Computed values

We ran DFT (PBEsol) on HgZn3S2Se2 (Cmm2) and found that its average volume per atom is 22.2 A^3/atom.